Simulation summary

With r²SCAN with HSE06 band edges, we obtain for a cadmium vacancy defect (Vac_Cd) in ordered Hg0.5Cd0.5O [#12] (in equilibrium with the phases into which the crystal would decompose) (remark: further charges may be stable; The perfect crystal gains by a distortion that a defect or a carrier set off in the larger supercell, so it is probably unstable at 0 K, and these numbers are for the undistorted form) a defect formation energy at mid-gap of 4.34 eV.